First-principles data

Compound  Symmetry  System  Functional  Remark  Result
Co4PtNi4  I4/mmm  +2.4% uniaxial strain along [100], other dimensions held  DFT-PBEsol  -  density of states within about 0.2 eV of the Fermi level 0.994 states/eV per atom; spin polarisation near the Fermi level -63.44 %; largest spin moment on one atom 1.703 μB; energy relative to the unstrained cell 7.605 meV/atom; uniaxial stress, positive in tension 9.000 GPa
Ta3Ru3GeSi2  P-62m, #189  -  DFT-HSE06  -  density of states within about 0.2 eV of the Fermi level 0.412 states/eV per atom
ScPd6Te  P4/mmm, #123  -  DFT (LDA)  -  density of states within about 0.2 eV of the Fermi level 0.570 states/eV per atom
CuGe2As3  Imm2, #44  -  mBEEF  doubtful: the average over energy may be far from the value at the Fermi level itself, and can even change the other way  density of states within about 0.2 eV of the Fermi level 0.089 states/eV per atom
FePd2Ni  P2/m  at 8 GPa  r2SCAN+SOC  -  density of states within about 0.2 eV of the Fermi level 0.727 states/eV per atom; largest spin moment on one atom 3.243 μB; largest orbital moment on one atom, in size 0.050 μB
NpAu2Ge2  I4/mmm, #139  +0.75% uniaxial deformation along [100]  DFT-r2SCAN  not the ground state; doubtful: the cells may be in different spin or electronic states, so their differences needn't come from the stated change  density of states within about 0.2 eV of the Fermi level 1.275 states/eV per atom; spin polarisation near the Fermi level 80.16 %; largest spin moment on one atom 3.927 μB; energy relative to the unstrained cell 74.63 meV/atom; uniaxial stress, positive in tension 0.690 GPa
Sc4SnSe3  Cmmm, #65  -  WC  -  density of states within about 0.2 eV of the Fermi level 0.478 states/eV per atom
BaIr2Ga5  Immm  +4.5% shear strain between [001] and [100]  DFT-PBEsol  -  density of states within about 0.2 eV of the Fermi level 0.450 states/eV per atom; energy relative to the unstrained cell 4.116 meV/atom; shear stress 1.476 GPa
MgPd5Cd2  I4/mmm, #139  lattice fixed to that of MgPd5Zn2  GAM  -  density of states within about 0.2 eV of the Fermi level 0.249 states/eV per atom
Mn2Ru5Co  P3m1, #156  lattice fixed to that of Mn2Fe5Co  DFT-r2SCAN  -  density of states within about 0.2 eV of the Fermi level 0.779 states/eV per atom
CaPt6B2  P6/mmm, #191  pressurized to 4.5 GPa  DFT-PBEsol  -  density of states within about 0.2 eV of the Fermi level 0.295 states/eV per atom
HfZrTiTe6  Cm, #8  -1% uniaxial deformation along [010]  DFT (LDA)  -  density of states within about 0.2 eV of the Fermi level 0.355 states/eV per atom
TaNb3B4  Pm-3m, #221  +0.8% uniaxial deformation along [110]  DFT-HSE06  -  density of states within about 0.2 eV of the Fermi level 0.140 states/eV per atom; energy relative to the unstrained cell 0.874 meV/atom; uniaxial stress, positive in tension 2.931 GPa
HfZrRuNi  P4mm, #99  -  TASK  -  density of states within about 0.2 eV of the Fermi level 0.640 states/eV per atom; mean Fermi velocity 4.284 10⁵ m/s
AgSe2Br6  P-1  at 1 GPa  rev-vdW-DF2  -  density of states within about 0.2 eV of the Fermi level 0.359 states/eV per atom
YZrGe  P4/nmm, #129  -  optB88-vdW  -  density of states within about 0.2 eV of the Fermi level 0.858 states/eV per atom